| Compound | Space group | Case | Method | Remark | Result |
|---|---|---|---|---|---|
| 4H-silicon carbide | - | C_Si–Mg_Si pair, on the hexagonal site of Si and the quasi-cubic site of Si, net spin 2 μB at charge 0 and 1 μB at charge -1, in a metastable form at charge -1 | HSE06 | the spin is unsure; such energies were too low in their lab check | classical (Franck-Condon) emission energy for radiative electron capture at charge 0 2.01 eV; vertical absorption energy for exciting an electron from the defect at charge -1 to the conduction band 2.71 eV; vertical photoluminescence energy for hole capture at charge -1 0.43 eV; vertical photoionization energy for hole emission from charge state 0 1.13 eV |
| α-Al2O3 | R-3c | Ge on Al's site next to a vacancy of O, net spin 1 μB at charge 0 and 0 μB at charge -1 | HSE06 | such energies were too low in their lab check | classical (Franck-Condon) emission energy for radiative electron capture at charge 0 0.84 eV; vertical absorption energy for exciting an electron from the defect at charge -1 to the conduction band 3.39 eV; vertical photoluminescence energy for hole capture at charge -1 4.73 eV; vertical photoionization energy for hole emission from charge state 0 7.27 eV |
| HfZrO₄ (HZO) | Pc, no. 7 | W_Hf–Hᵢ pair, net spin 1 μB at charge +2 and 2 μB at charge +1, in a metastable form at charge +2 | DD-r2SCAN | the pair isn't bound at some charges; the host also self-traps holes; such values missed their lab check | vertical photoluminescence energy for hole capture at charge +1 2.38 eV; vertical photoionization energy for hole emission from charge state +2 4.20 eV |
| bixbyite indium(III) oxide | Ia-3, no. 206 | Zn_In–Hᵢ pair, on the In site with 6 O neighbours at a mean 2.19 Å, net spin 1 μB at charge +1 and 0 μB at charge 0, in a metastable form at charge +1 | HISS | such values missed their lab check | classical (Franck-Condon) emission energy for radiative electron capture at charge +1 1.24 eV |
| monoclinic HfO2 | P21/c | interstitial H next to interstitial O, net spin 1 μB at charge 0 and 0 μB at charge -1 | HISS | one charge is never the lowest (negative U); the host also self-traps holes; such values missed their lab check | vertical photoluminescence energy for hole capture at charge -1 0.47 eV; vertical photoionization energy for hole emission from charge state 0 3.96 eV |
| monoclinic gallium(III) oxide | - | C_O–V_O pair, on the O site with 3 Ga neighbours at a mean 1.91 Å and the O site with 4 Ga neighbours at a mean 2.01 Å, net spin 0 μB at charge +2 and 1 μB at charge +1, in a metastable form at charge +2 | HSE06 | one charge is never the lowest (negative U); the host also self-traps holes; such energies were too low in their lab check | vertical photoluminescence energy for hole capture at charge +1 0.87 eV; vertical photoionization energy for hole emission from charge state +2 2.74 eV |
| wurtzite gallium(III) nitride | P6₃mc, no. 186 | point defect Taᵢ, net spin 1 μB at charge +4 and 0 μB at charge +3, in a metastable form at charge +4 | r2SCAN | the same atoms are lower as another defect; an unsure charge correction; such energies were too low in their lab check | classical (Franck-Condon) emission energy for radiative electron capture at charge +4 1.43 eV; vertical photoionization energy for hole emission from charge state +4 0.93 eV |
| wurtzite zinc(II) oxide | - | Cu_Zn–Hᵢ pair, net spin 1 μB at charge +1 and 0 μB at charge 0 | DD-r2SCAN | such values missed their lab check | classical (Franck-Condon) emission energy for radiative electron capture at charge +1 0.14 eV; vertical absorption energy for exciting an electron from the defect at charge 0 to the conduction band 2.11 eV; vertical photoluminescence energy for hole capture at charge 0 1.24 eV; vertical photoionization energy for hole emission from charge state +1 3.20 eV |
| antiferrodistortive STO | - | point defect Hg_Ti, net spin 0 μB at charge 0 and 1 μB at charge -1, in a metastable form at charge 0 | r2SCAN | one charge is never the lowest (negative U); depends on the cell's size; may include a distortion of the host itself; such energies were too low in their lab check | classical (Franck-Condon) emission energy for radiative electron capture at charge 0 0.75 eV; vertical photoionization energy for hole emission from charge state 0 1.55 eV |
| beta-silicon nitride | - | P_Si–Oᵢ pair, net spin 1 μB at charge -2 and 0 μB at charge -3, in a metastable form at charge -2 | HISS | it has rearranged away from the named sites; one charge is never the lowest (negative U); such values missed their lab check | classical (Franck-Condon) emission energy for radiative electron capture at charge -2 1.34 eV; vertical absorption energy for exciting an electron from the defect at charge -3 to the conduction band 4.12 eV; vertical photoluminescence energy for hole capture at charge -3 2.51 eV; vertical photoionization energy for hole emission from charge state -2 5.29 eV |
| α-quartz silicon dioxide | - | V_Si–Hᵢ pair, net spin 1 μB at charge 0 and 0 μB at charge -1, in a metastable form at charge -1 | r2SCAN | such energies were too low in their lab check | classical (Franck-Condon) emission energy for radiative electron capture at charge 0 1.34 eV; vertical absorption energy for exciting an electron from the defect at charge -1 to the conduction band 5.43 eV; vertical photoluminescence energy for hole capture at charge -1 1.17 eV; vertical photoionization energy for hole emission from charge state 0 5.27 eV |
| diamond cubic Si | Fd-3m | B on Si's site next to Se on Si's site, net spin 0 μB at charge +1 and 1 μB at charge 0 | r2SCAN | such energies were too low in their lab check | classical (Franck-Condon) emission energy for radiative electron capture at charge +1 0.21 eV; vertical absorption energy for exciting an electron from the defect at charge 0 to the conduction band 0.26 eV; vertical photoluminescence energy for hole capture at charge 0 0.51 eV; vertical photoionization energy for hole emission from charge state +1 0.56 eV |
| MgO | Fm-3m | vacancy of Mg, net spin 4 μB at charge +2 and 3 μB at charge +1 | HSE06 | the spin is unsure; such energies were too low in their lab check | classical (Franck-Condon) emission energy for radiative electron capture at charge +2 5.58 eV; vertical photoionization energy for hole emission from charge state +2 0.96 eV |
| monoclinic zirconium dioxide | - | point defect Cᵢ, net spin 0 μB at charge 0 and 1 μB at charge -1, in a metastable form at charge 0 | DD-r2SCAN | one charge is never the lowest (negative U); a lower electronic state was found; the host also self-traps holes; such values missed their lab check | vertical photoluminescence energy for hole capture at charge -1 2.47 eV; vertical photoionization energy for hole emission from charge state 0 5.45 eV |
| 2H-molybdenum disulphide | P6₃/mmc, no. 194 | point defect F_S, net spin 0 μB at charge +1 and 1 μB at charge 0 | r2SCAN | such energies were too low in their lab check | classical (Franck-Condon) emission energy for radiative electron capture at charge +1 0.29 eV; vertical absorption energy for exciting an electron from the defect at charge 0 to the conduction band 0.91 eV; vertical photoluminescence energy for hole capture at charge 0 0.08 eV; vertical photoionization energy for hole emission from charge state +1 0.70 eV |
| w-aluminum nitride | - | point defect P_N, net spin 0 μB at charge +4 and 1 μB at charge +3 | DD-r2SCAN | it has rearranged away from the named sites; the same atoms are lower as another defect; a lower electronic state was found; an unsure charge correction; such values missed their lab check | classical (Franck-Condon) emission energy for radiative electron capture at charge +4 3.43 eV; vertical photoionization energy for hole emission from charge state +4 3.22 eV |